DFT results

## Cu1 Ir1 Pt4 (I422, No. 97)
HSE06 results
remark: doubtful: it includes the strain energy of another functional's geometry
energy of formation: 0.26 eV/atom

## AlNbO4 (P2/c)
PBEsol results
static permittivity: 22.6
expt.: AlNbO4 (C2/m): static permittivity 12 (ceramic, at microwave frequency)

## Al2 Ca1 F2 O8 Si2 Sr1 (C2, No. 5), -2.25% biaxial strain in the (010) plane, other dimensions held
r2SCAN results
remark: without LO-TO splitting
top optical phonon: 994 cm-1

## Cu7 Si1 (Fm-3m, No. 225), -0.5% uniaxial strain along [110]
PET-OMAD-S (machine-learned potential) results
energy relative to the unstrained cell: 0.127 meV/atom
uniaxial stress, positive in tension: -0.708 GPa

## Cd1 In2 O6 Si1 (R3, No. 146)
PBEsol results
remark: without LO-TO splitting
top optical phonon: 679 cm-1

## Al1 Ba1 Bi2 Li1 (I-4m2, No. 119)
HSE06 results
calculated band gap: 0.28 eV

## Si1 Ta2 (I4/mcm, No. 140)
r2SCAN results
lattice constant a: 6.172 Å
lattice constant c: 5.044 Å
density: 13.48 g/cm³
mean distance to the nearest neighbour: 2.595 Å
shortest distance from Ta to its first shell of neighbours: 2.631 Å
longest distance from Ta to its first shell of neighbours: 3.265 Å
expt.: a = 6.1 Å (tetragonal), density 13.554 g/cm³ (X-ray)

## Al2 In2 N1 P3 (Pmm2, No. 25), +1.5% uniaxial strain along [010]
HISS results
volume: 19.7 Å³/atom

## Ag2 Ge1 O6 Te1 (R3, No. 146)
HSE06 results
calculated smallest direct gap: 2.115 eV

## Cd3 S2 Se4 Sn3 (P-3m1, No. 164)
PET-OMAD-S (machine-learned potential) results
elastic constant C44: 27.93 GPa
Poisson's ratio (Hill average): 0.353
longitudinal speed of sound in a polycrystal: 3.665 km/s
transverse speed of sound in a polycrystal: 1.748 km/s
elastic Debye temperature: 205.1 K

## In8P7As (R3m)
PET-OMAD-S (machine-learned potential) results
lowest optical phonon at the zone centre (negative if imaginary): 26.04 cm⁻¹
mean lattice thermal conductivity at 300 K: 29.25 W/(m K)
lattice thermal conductivity across the c axis at 300 K: 31.05 W/(m K)
lattice thermal conductivity along the c axis at 300 K: 25.65 W/(m K)
mean lattice thermal conductivity at 300 K with a single isotope of each element: 29.38 W/(m K)

## Cd1 S4 Te2 Zn5 (P3m1, No. 156)
HSE06 results
volume: 23.8 Å³/atom